First-principles data

Crystal, System, Method, Remark, Result
"amorphous multicomponent oxide with In, Ga and Zn cations in a mole ratio of 5:1:6", "Zn atom (bonded to 4 O at 1.90 to 1.99 Å), pristine structure from quench run 2", HSE06 on r²SCAN geometries, such values missed their lab check; a learned potential made the glass, nuclear quadrupole coupling constant C_Q of ⁶⁷Zn -15.1 MHz
a-In-Zn-O (cation ratio In:Zn = 1:3), "Zn atom (bonded to 4 O at 1.93 to 2.04 Å), pristine structure from quench run 1", r²SCAN with semicore states, such values missed their lab check; a learned potential made the glass, nuclear quadrupole coupling constant C_Q of ⁶⁷Zn 23.7 MHz
"amorphous multicomponent oxide with In, Ga and Zn cations in a mole ratio of 1:3:6", "Zn atom (bonded to 4 O and 1 H; to 4 O without the defect; 1.77 Å from the defect) at interstitial H (charge -1; as H on metal; nearest metals Ga at 1.7 Å, Zn at 1.8 Å, Ga at 2.2 Å, Ga at 2.6 Å and In at 3.5 Å)", r2SCAN, such values missed their lab check; a learned potential made the glass; usually not the lowest form at this charge, nuclear quadrupole coupling constant C_Q of ⁶⁷Zn 22.9 MHz; η_Q 0.34
"amorphous multicomponent oxide with In, Ga and Zn cations in a mole ratio of 1:1:4", "Zn atom (bonded to 4 O at 1.91 to 2.03 Å), pristine structure from quench run 3", HSE06 on r²SCAN geometries, such values missed their lab check; a learned potential made the glass, nuclear quadrupole coupling constant C_Q of ⁶⁷Zn -22.0 MHz
a-Ga-Zn-O (cation ratio Ga:Zn = 5:1), "Zn atom (bonded to 5 O; 3.85 Å from the defect) at an O vacancy holding one H (charge +1; as H on metal; the missing O was bonded to 3 Ga; nearest metals Ga at 2.0 Å, Ga at 2.4 Å, Ga at 2.5 Å, Ga at 3.1 Å and Zn at 3.5 Å)", LAK on r²SCAN geometries, such values missed their lab check; a learned potential made the glass, nuclear quadrupole coupling constant C_Q of ⁶⁷Zn -10.0 MHz
amorphous InGaZnO₄ with a low mass density of 5.53 g cm⁻³, "Zn atom (neighbours O at 1.90, 1.94 and 2.23 Å; H at 1.60 Å; nearest metal Zn at 2.84 Å; 1.6 Å from the defect) at interstitial H (charge -1; as H on metal; nearest metals Zn at 1.6 Å, Zn at 2.0 Å, Zn at 2.6 Å, Ga at 3.1 Å and Ga at 3.2 Å)", r2SCAN, such values missed their lab check; a learned potential made the glass; usually not the lowest form at this charge, nuclear quadrupole coupling constant C_Q of ⁶⁷Zn 37.4 MHz; η_Q 0.46
"amorphous multicomponent oxide with In, Ga and Zn cations in a mole ratio of 4:2:3", "Zn atom (bonded to 5 O at 1.90 to 2.37 Å), pristine structure from quench run 6", HSE06 on r²SCAN geometries, such values missed their lab check; a learned potential made the glass, nuclear quadrupole coupling constant C_Q of ⁶⁷Zn -26.6 MHz
amorphous In-Ga-Zn oxide (In:Ga:Zn = 2:1:1), "Zn atom (bonded to 4 O at 1.89 to 2.02 Å), defect-free, quenched sample 5", r²SCAN with semicore states, such values missed their lab check; a learned potential made the glass, nuclear quadrupole coupling constant C_Q of ⁶⁷Zn 17.2 MHz
a-Ga-Zn-O (cation ratio Ga:Zn = 1:5), "Zn atom (bonded to 4 O; 3.84 Å from the defect) at interstitial H (charge -1; as H on metal; nearest metals Zn at 1.6 Å, Zn at 1.7 Å, Zn at 2.2 Å, Zn at 2.8 Å and Zn at 3.2 Å)", LAK on r²SCAN geometries, such values missed their lab check; a learned potential made the glass; usually not the lowest form at this charge; includes a lasting rearrangement of the glass, nuclear quadrupole coupling constant C_Q of ⁶⁷Zn 30.6 MHz
"amorphous multicomponent oxide with In, Ga and Zn cations in a mole ratio of 2:1:2", "Zn atom (bonded to 4 O; 3.62 Å from the defect) at an O vacancy holding two H (charge 0; as two H on metals; the missing O was bonded to 3 In and 1 Ga; nearest metals Ga at 1.9 Å, In at 2.3 Å, In at 2.6 Å, In at 2.6 Å and Ga at 3.3 Å)", HSE06 on r²SCAN geometries, such values missed their lab check; a learned potential made the glass, nuclear quadrupole coupling constant C_Q of ⁶⁷Zn -28.3 MHz
a-In-Zn-O (cation ratio In:Zn = 2:1), "Zn atom (bonded to 4 O; 3.74 Å from the defect) at an O vacancy (charge 0; the missing O was bonded to 3 In; nearest metals In at 1.6 Å, In at 2.0 Å, In at 2.3 Å, In at 3.6 Å and In at 3.6 Å)", LAK on r²SCAN geometries, such values missed their lab check; a learned potential made the glass; it may ionize in a larger cell, nuclear quadrupole coupling constant C_Q of ⁶⁷Zn -18.0 MHz
"amorphous multicomponent oxide with In, Ga and Zn cations in a mole ratio of 3:1:2", "Zn atom (bonded to 5 O at 1.93 to 2.26 Å), pristine structure from quench run 6", r²SCAN with semicore states, such values missed their lab check; a learned potential made the glass, nuclear quadrupole coupling constant C_Q of ⁶⁷Zn 14.7 MHz